First-principles data

[r²SCAN+rVV10] C₁₄H₂₈N₂O₈ [P-1]: B/G ratio = 2.48, longitudinal sound velocity = 4.75 km/s, v_t = 2.43 km/s, average sound velocity = 2.73 km/s, Debye temperature (Θ_D) = 411 K, lower limit of lattice thermal conductivity = 1.4 W/(m·K)
[r2SCAN] niobium cobalt phosphide (Nb₂CoP) [P2₁/m]: E_f = -0.70 eV per atom
[r2SCAN] ordered BiIn₀.₅Ga₀.₅O₃ [P2₁/c]: valence-band separation E_v1 − E_v2 = 0.00 eV
[r2SCAN] barium chlorophosphate [P6₃/m]: conduction-band effective mass parallel to the ab plane = 1.5 m0, electron mass parallel to the c-axis = 0.50 m0
[r²SCAN+rVV10] V3O6(AsO4) [P-4m2]: B_0 = 68 GPa
[r²SCAN+U] KMn2O(HPO4)(PO4) [P21/m]: C44 = 17.5 GPa, C55 = 49.9 GPa, C66 = 24.1 GPa, C15 = -7.9 GPa, C25 = -5.3 GPa, C35 = -25.9 GPa
[r2SCAN] La-Zr-Ni compound LaZrNi₂ [P4/mmm]: electron occupation of the 5d subshell per lanthanum atom = 2.5, occupied La 5d band center relative to the Fermi level = -1.86 eV, electron occupation of the 4f subshell per lanthanum atom = 0.2, occupied La 4f band center relative to the Fermi level = -1.31 eV, electron occupation of the 4d subshell per zirconium atom = 3.2, occupied Zr 4d band center relative to the Fermi level = -2.49 eV
[r²SCAN + spin-orbit coupling] cerium zinc fluoride (CeZnF₆) [R-3]: SOC-induced valence-band spin splitting = 0.00 meV, coefficient α of the SOC-induced valence-band spin splitting = 0.00 eV Å, conduction-electron spin splitting = 0.00 meV, conduction-band spin-splitting coefficient α = 0.00 eV Å